DFT results

compound	space group	functional	result
orthorhombic Sr₂LaInSe₅	Cmc2₁	r2SCAN+rVV10	hole effective mass along the b axis 0.77 m₀; hole effective mass along the a axis 2.8 m₀; effective mass of holes in the c direction 12 m₀
BaPdSi	P21/c	r2SCAN	width of the photon-energy range with hyperbolic dispersion 0.00 eV; interband ε_2 averaged over 800–2500 nm 26